{"compound": "monoclinic zirconium dioxide", "space_group": "P2_1/c", "system": "complex formed by La substituting for Zr and C substituting for O, charge 0, spin 1/2, on the O site with 4 Zr at a mean 2.21 Å, about C1 symmetry, nucleus: Zr with 6 O at 2.02 to 2.39 Å and 1 C at 2.15 Å, 2.15 Å from the atom with the most spin", "method": "PBEsol on HSE06 geometries", "remark": "the isotropic part lacks core polarization", "⁹¹Zr anisotropic hyperfine coupling constant b (A∥ = a + 2b) [MHz]": -1.42}